First-principles data

Within transition-state theory on ωB97M-V//r2SCAN+rVV10, the reaction O-H* + Ru(EtCp)(NC4H4) → O-Ru(EtCp)* + pyrrole (Ru(EtCp)(NC4H4) = (ethylcyclopentadienyl)(pyrrolyl)ruthenium) at a full inhibitor layer of acetic acid (bound by AcOH + OH* → C2H3O2* + H2O; 3.4 per nm²), less one molecule per cell, on amorphous SiO2 with 4.1 OH/nm² (1.45 nm² cell, gas at 10 Pa) (remark: not checked against measurements; one patch of a glass that a learned potential made; the slab has a lower form; with estimated vibrations) is found to have a log10 of the site-normalised net rate (s⁻¹) at 150 °C, parallel reactions not considered of -8.5, a log10 of the site-normalised net rate (s⁻¹) at 250 °C, parallel reactions not considered of -7.3 and a log10 of the site-normalised net rate (s⁻¹) at 350 °C, parallel reactions not considered of -6.4. The reaction MoF6 → MoF5* + F* at a full inhibitor layer of acetylacetone (enol) (bound by Hacac → C5H7O2* + ½ H2; 2.7 per nm²), less one molecule per cell, on bare W(110) (1.48 nm² cell, gas at 10 Pa) was studied in transition-state theory on optB88-vdW//r2SCAN+rVV10 (remark: not checked against measurements; from a constrained structure, not a true saddle; with estimated vibrations), where its log10 of the site-normalised net rate (s⁻¹) at 250 °C, parallel reactions not considered equals 4.2, its log10 of the site-normalised net rate (s⁻¹) at 400 °C, parallel reactions not considered equals 4.1 and its log10 of the site-normalised net rate (s⁻¹) at 550 °C, parallel reactions not considered equals 4.0.